DFT results

Crystal, Method, Remark, Energy relative to the fluorite structure [meV/atom]
tetragonal hafnium dioxide, PBE, doubtful: it includes the strain energy of another functional's geometry, -34.02